First-principles data

r²SCAN+rVV10 run on a-Zr0.51Bi0.49O1.755 (remark: a learned potential made the glass) finished: glass-limit thermal conductivity at 300 K from Cahill's formula = 0.67 W m⁻¹ K⁻¹, high-temperature amorphous limit of thermal conductivity (Cahill–Pohl) = 0.71 W m⁻¹ K⁻¹, longitudinal wave velocity = 3.77 km/s, transverse sound velocity = 2.09 km/s
r²SCAN+rVV10 run on a-Zr0.54La0.31Hf0.15O1.845 (remark: a learned potential made the glass) finished: glass-limit thermal conductivity at 300 K from Cahill's formula = 0.90 W m⁻¹ K⁻¹, high-temperature amorphous limit of thermal conductivity (Cahill–Pohl) = 1.0 W m⁻¹ K⁻¹, longitudinal wave velocity = 5.20 km/s, transverse sound velocity = 2.64 km/s
r²SCAN+rVV10 run on a-Ga0.22Te0.21Se0.27S0.3 (remark: a learned potential made the glass; its conductivities tend to be high) finished: glass-limit thermal conductivity at 300 K from Cahill's formula = 0.32 W m⁻¹ K⁻¹, high-temperature amorphous limit of thermal conductivity (Cahill–Pohl) = 0.33 W m⁻¹ K⁻¹, longitudinal wave velocity = 2.60 km/s, transverse sound velocity = 1.44 km/s
r²SCAN+rVV10 run on a-Si0.85Ca0.15O1.85 (remark: a learned potential made the glass) finished: glass-limit thermal conductivity at 300 K from Cahill's formula = 1.0 W m⁻¹ K⁻¹, high-temperature amorphous limit of thermal conductivity (Cahill–Pohl) = 1.2 W m⁻¹ K⁻¹, longitudinal wave velocity = 5.68 km/s, transverse sound velocity = 3.35 km/s
r²SCAN+rVV10 run on a-Zr0.89Ta0.11O2.055 (remark: a learned potential made the glass) finished: glass-limit thermal conductivity at 300 K from Cahill's formula = 1.0 W m⁻¹ K⁻¹, high-temperature amorphous limit of thermal conductivity (Cahill–Pohl) = 1.2 W m⁻¹ K⁻¹, longitudinal wave velocity = 5.68 km/s, transverse sound velocity = 2.95 km/s
r²SCAN+rVV10 run on a-Ge0.1Sb0.29Se0.61 (remark: a learned potential made the glass; its conductivities tend to be high) finished: glass-limit thermal conductivity at 300 K from Cahill's formula = 0.26 W m⁻¹ K⁻¹, high-temperature amorphous limit of thermal conductivity (Cahill–Pohl) = 0.26 W m⁻¹ K⁻¹, longitudinal wave velocity = 2.24 km/s, transverse sound velocity = 1.21 km/s
r²SCAN+rVV10 run on amorphous Sn43In33Ga24 oxide (remark: a learned potential made the glass) finished: glass-limit thermal conductivity at 300 K from Cahill's formula = 0.97 W m⁻¹ K⁻¹, high-temperature amorphous limit of thermal conductivity (Cahill–Pohl) = 1.1 W m⁻¹ K⁻¹, longitudinal wave velocity = 5.27 km/s, transverse sound velocity = 2.73 km/s
r²SCAN+rVV10 run on a-La0.44Ta0.25Si0.21Hf0.1O1.905 (remark: a learned potential made the glass) finished: glass-limit thermal conductivity at 300 K from Cahill's formula = 0.75 W m⁻¹ K⁻¹, high-temperature amorphous limit of thermal conductivity (Cahill–Pohl) = 0.81 W m⁻¹ K⁻¹, longitudinal wave velocity = 4.26 km/s, transverse sound velocity = 2.21 km/s
r²SCAN+rVV10 run on a-Si0.52B0.25Zr0.23O1.875 (remark: a learned potential made the glass) finished: glass-limit thermal conductivity at 300 K from Cahill's formula = 0.95 W m⁻¹ K⁻¹, high-temperature amorphous limit of thermal conductivity (Cahill–Pohl) = 1.1 W m⁻¹ K⁻¹, longitudinal wave velocity = 5.16 km/s, transverse sound velocity = 2.87 km/s
r²SCAN+rVV10 run on amorphous Ge56Ti44 oxide (remark: a learned potential made the glass) finished: glass-limit thermal conductivity at 300 K from Cahill's formula = 0.90 W m⁻¹ K⁻¹, high-temperature amorphous limit of thermal conductivity (Cahill–Pohl) = 0.99 W m⁻¹ K⁻¹, longitudinal wave velocity = 4.82 km/s, transverse sound velocity = 2.66 km/s
r²SCAN+rVV10 run on amorphous Sb19Te47S34 (remark: a learned potential made the glass; its conductivities tend to be high) finished: glass-limit thermal conductivity at 300 K from Cahill's formula = 0.24 W m⁻¹ K⁻¹, high-temperature amorphous limit of thermal conductivity (Cahill–Pohl) = 0.24 W m⁻¹ K⁻¹, longitudinal wave velocity = 2.18 km/s, transverse sound velocity = 1.11 km/s
r²SCAN+rVV10 run on amorphous Bi64Ba36 oxide (remark: a learned potential made the glass) finished: glass-limit thermal conductivity at 300 K from Cahill's formula = 0.39 W m⁻¹ K⁻¹, high-temperature amorphous limit of thermal conductivity (Cahill–Pohl) = 0.40 W m⁻¹ K⁻¹, longitudinal wave velocity = 2.59 km/s, transverse sound velocity = 1.40 km/s